DFT results

At the r2SCAN+rVV10 level, a Pca2_1 ZrO2 (100) slab in vacuum (6 cation layers) (polar axis c, with 2 H2O taken up on each face per 26 Å² cell) (remark: not checked against measurements) shows a mean cation–anion bond length in cation layer 1 (numbered from the surface, average of the two faces) of 2.141 Å, a mean cation–anion bond length in cation layer 2 (numbered from the surface, average of the two faces) of 2.144 Å and a mean cation–anion bond length in cation layer 3 (numbered from the surface, average of the two faces) of 2.145 Å.
At the DFT (PBEsol) level, Pt4 cluster on freestanding monolayer MoS2 with one in 16 top S atoms missing (lowest form found, unreacted with the surface) (remark: the same calculation in r2SCAN+rVV10 missed its lab check) shows a per-atom energy with the bulk metal as zero of 1.32 eV.
At the r2SCAN+rVV10//rev-vdW-DF2 level, the reaction Ti(CH3)2Cp2(g) + 3 Al(CH3)3(g) → Al3Ti(s) + 21/5 CpH(g) + 89/10 H2(g) (remark: this method missed its lab check, putting depositions too far uphill) shows a ZPE-uncorrected reaction energy (electronic energies only) of 7.36 eV, a Gibbs reaction energy at 200 °C, all gases at 1 bar each of 1.67 eV, a Gibbs reaction energy at 300 °C, all gases at 1 bar each of 0.78 eV and a Gibbs reaction energy at 400 °C, all gases at 1 bar each of -0.11 eV.
According to hybrid DFT (HSE06), substitutional gallium (Ga_In) with additional hydrogen near the a-HfO2/a-In2O3 heterointerface (3.1 Å into the amorphous In2O3 from interface 1) (remark: one site in one model) has a net spin magnetic moment in charge state +2 of 1 Bohr magnetons and a largest Hirshfeld atomic magnetic moment, on O, in charge state +2 of 0.70 Bohr magnetons.
At the RPBE on r2SCAN+rVV10 geometries level, one Ni atom on free-standing monolayer 1H-MoS2 with a vacancy of one Mo and all its six S neighbours (remark: the same calculation in r2SCAN+rVV10 missed its lab check; the empty opening is metastable) shows a maximum binding energy over all sites, relative to the free atom (positive = bound) of 4.95 eV and an energy at the most stable site relative to an adatom on the pristine sheet of -2.30 eV.
According to rev-vdW-DF2 on r2SCAN+rVV10 geometries, one Ru atom on free-standing monolayer 1H-MoS2 with one S vacancy in the upper face, at 2% biaxial tension (remark: the same calculation in r2SCAN+rVV10 missed its lab check) has a maximum binding energy over all sites, relative to the free atom (positive = bound) of 5.14 eV, an energy at the top of the pass-through barrier, relative to the atom far from the sheet of -2.22 eV, an energy at the most stable site relative to an adatom on the pristine sheet of -1.85 eV and an energy difference between the penetration transition state and an adatom on the pristine sheet, positive if the transition state is higher of 1.07 eV.
According to HISS, molecular H2 at an interstitial site in a-Ga-Zn-O (Ga:Zn atomic ratio 1:2) (remark: a learned potential made the glass; not checked against measurements) has a σ of the lowest single-step Ea over void-adjacent sites (H2 → M–H + O–H, q = 0) of 0.21 eV and a standard deviation σ over sites neighbouring voids of the smallest energy barrier for H2 to reach another site in one jump in the 0 charge state of 0.33 eV.
According to HSE06-D3(BJ)//r2SCAN+rVV10, ethanethiol adsorbed on methylated amorphous SiO2 as a model for SiOCH, with 2.8 Si–CH3 nm⁻² and 1.4 OH nm⁻² (1.45 nm² cell) (remark: not checked against measurements; one patch of a glass that a learned potential made; the slab may have a lower form) has a non-dissociative adsorption energy (negative if bound) of -0.71 eV.
According to DD-RSH-CAM, Mn in an interstitial position in 4H-silicon carbide (remark: a lower state may be missing; a charge may not be stable; a further charge may be stable; this method missed its lab check) has a lowest stable charge state of -1 e.
According to DD-PBE0, O-site N in amorphous In-Zn mixed oxide ([In]:[Zn] = 5:1) (at an O site originally bonded to Zn at 1.93 Å, In at 2.10 Å, In at 2.14 Å) (remark: a learned potential made the glass; not checked against measurements, and a related check on crystals missed; one site in one model) has a (1+/1−) level's depth below the conduction band minimum of 0.11 eV and a (1+/1−) level relative to the valence band maximum of 2.43 eV.
At the DFT (PBEsol) level, tetragonal (P42/nmc) Hf0.5Zr0.5O2 with Sc on 6.25% of the cation sites and compensating vacancies on 1.56% of the O sites (clamped to the polar phase's (001) plane at -2% biaxial strain, in its own lowest orientation, one quasi-random Hf15Zr15Sc2O63 cell) (remark: the same calculation in r2SCAN+rVV10 missed its lab check) shows a film energy relative to the polar orthorhombic phase (Pca2_1) film of 22.4 meV per formula unit.
At the DFT (r2SCAN) level, the H-N pair (interstitial H and interstitial N) in Mo (Im-3m) (108-site supercell, 3.56 Å apart, sharing 1 host neighbour, H beside 4 Mo, N beside 6 Mo) (remark: not checked against measurements; the interaction reaches far, so further shells and periodic images may matter) shows a binding energy Eb (positive values indicate an attractive interaction) of 0.060 eV.
At the DFT (r2SCAN) level, an In atom (bonded to 5 O; to 6 O without the defect; 2.39 Å from the defect) at an O vacancy (charge +2; the missing O was bonded to 1 In and 2 Ga; nearest metals Ga at 2.1 Å, In at 2.4 Å, Ga at 2.5 Å, Ga at 3.2 Å and Ga at 3.4 Å) in non-crystalline In–Ga–Zn oxide with [In]:[Ga]:[Zn] = 1:2:1 (remark: not checked against measurements; a learned potential made the glass; without the cell's charged background, about 0.2 eV higher per unit of positive charge; with the core hole its sign may differ) shows an initial-state In 1s core-level shift (CLS) from the mean In binding energy in the defect-free film of 0.30 eV and an initial-state In 1s core-level binding energy shift relative to the same atom in the defect-free structure of 0.39 eV.
At the rev-vdW-DF2 level, Ir(211) with adsorbed BH2OC(CF3)(CHC(CF3)(O)) (remark: a bond is so stretched that an adsorbate may be little more than its pieces; some starts fell apart, so it may be short-lived) shows a longest O-C bond length in the adsorbate of 1.40 Å, a maximum C–C bond distance in the adsorbate of 1.54 Å and a longest C-F bond length in the adsorbate of 1.36 Å.
According to harmonic transition-state theory on optB88-vdW//rev-vdW-DF2, CO2* -> CO* + O* on PtSi(011) with Si termination, in the b < a < c setting (remark: the same calculation in rev-vdW-DF2 missed its lab check on barriers) has a log10 of the forward rate constant in s⁻¹ at 200 °C of 10.8, a log10 of the forward rate constant in s⁻¹ at 300 °C of 11.3, a log10 of the forward rate constant in s⁻¹ at 400 °C of 11.7 and a log10 of the fraction of gas-phase collisions with the surface that lead to reaction at 300 °C of -0.4.
According to ωB97M-V/SMD//B3LYP-D4 with 12 explicit outer waters plus a DLPNO-CCSD(T) correction found without them, [Sn(NH3)4]²⁺ + NH3 = [Sn(NH3)5]²⁺ (aqueous) (remark: the same calculation in ωB97M-V/SMD missed its lab check; the method's mean absolute error on like measurements is 2.3 log units) has a log K for binding at 25 °C of 0.1.
According to scalar-relativistic CCSD(T), a two-atom system of uncharged He and Ca in free space (lowest electronic state found, relative to the separate atoms) (remark: not checked against measurements) has a pair interaction energy at an interatomic distance of 0.6 Å of 81.74 eV, a pair interaction energy at an interatomic distance of 0.7 Å of 53.58 eV, a pair interaction energy at an interatomic distance of 0.8 Å of 37.12 eV, a pair interaction energy at an interatomic distance of 0.9 Å of 26.33 eV, a pair interaction energy at an interatomic distance of 1 Å of 18.67 eV and a pair interaction energy at an interatomic distance of 1.1 Å of 13.11 eV.
At the ωB97M-V//r2SCAN+rVV10 level, the reaction Ca(CH3COO)* + F* → Ca vacancy + CaF(CH3COO)(g) at a top Ca atom (originally bonded to 7 F) on CaF2(111) surface (1.52 nm² cell) (remark: not checked against measurements) shows a desorption energy (E_des) of the etch product of 6.09 eV.
According to r2SCAN + Landauer transport, the fcc Cu(111) / 6 atomic planes of Ta-terminated anti-CdI2-type Ta2N(0001) / fcc Cu(111) junction (listed from the bottom up, matched at 13:9:13 surface cells, strained by up to 0.8%, each crystal's close-packed rows turned from the last one's by 14° then 14°, the two leads aligned) (remark: this method missed its lab check on sharp joins of pure metals; an idealized interface) has a RA product of 1.85 fΩ m², a mean reflection coefficient for electrons of 67.4 % and a specific Landauer conductance (per unit area) of 0.3633 ×10¹⁵ S/m².
At the r2SCAN+rVV10//rev-vdW-DF2 level, the reaction TaBr5(g) + Si2Cl6(g) + 11/2 H2(g) → TaSi2(s) + 5 HBr(g) + 6 HCl(g) (remark: this method missed its lab check, putting depositions too far uphill) shows a ZPE-uncorrected reaction energy (electronic energies only) of 7.25 eV, a Gibbs reaction energy at 200 °C, all gases at 1 bar each of 4.65 eV, a Gibbs reaction energy at 300 °C, all gases at 1 bar each of 4.13 eV and a Gibbs reaction energy at 400 °C, all gases at 1 bar each of 3.62 eV.
At the ωB97M-V//ωB97X-D3(BJ) level, the gas-phase dissociation BMe(OMe)2⁺ → B(OMe)2⁺ + CH3 (remark: not checked against measurements) shows an E_diss at 0 K of 0.54 eV.
At the RPBE on r2SCAN+rVV10 geometries level, (0001)-oriented wurtzite Al0.67Sc0.33N between short-circuited nitrogen-terminated NbN(111) electrodes (8 cation planes thick, ordered alloy with zigzag chains of the rarer cation, rock-salt NbN strained to fit the film, abrupt single-domain model) (remark: not checked against measurements; the electrode is strained by up to 5.0%; an electrode reconstructed) shows an electric field in the film perpendicular to the interfaces (positive in the polarisation direction) of -0.7 MV/cm.
According to r2SCAN-D4//ωB97X-D3(BJ), the gas-phase dissociative electron attachment e⁻ + GaCpCl2 → GaCpCl + Cl⁻ (remark: not checked against measurements) has a 0 K thermochemical threshold energy of 0.56 eV.
At the PBE0-D3(BJ)//ωB97X-D3(BJ) (ωB97X-V for some structures) level, an intermediate in the gas-phase ligand-exchange reaction MoF5 + AlCl3 → MoClF4 + AlCl2F (doublet, with both the old and the new bonds) (remark: not checked against measurements) shows an enthalpy relative to the separated reactants at 298 K of -143.2 kJ mol⁻¹.